DFT results

HSE06 on r²SCAN geometries gives an O atom (bonded to 1 In and 2 Ga; 2.64 Å from the defect) at an O vacancy holding one H (charge -1; as H on metal; the missing O was bonded to 2 In and 2 Ga; nearest metals Ga at 2.1 Å, In at 2.4 Å, Ga at 2.4 Å, In at 2.8 Å and In at 3.2 Å) in melt-quenched amorphous InGaZnO4 (quench rate 270 K/ps) (remark: such values missed their lab check; a learned potential made the glass; it may ionize in a larger cell; metals trap two of the electrons, and in HSE06 such forms are almost never as stable as charge +1; includes a lasting rearrangement of the glass) an electric quadrupole coupling constant C_Q of the O-17 nucleus of 5.25 MHz.